When a Ga atom (bonded to 4 O; 3.71 Å from the defect) at an O vacancy holding one H (charge +1; as H on metal; the missing O was bonded to 1 In, 1 Ga and 1 Zn; nearest metals Zn at 1.9 Å, Ga at 2.0 Å, In at 2.2 Å, Ga at 2.6 Å and Ga at 2.9 Å) in amorphous InGaZnO4 is calculated with LAK on r2SCAN geometries (remark: such values missed their lab check; a learned potential made the glass), the quadrupole coupling C_Q of ⁷¹Ga is 12.0 MHz.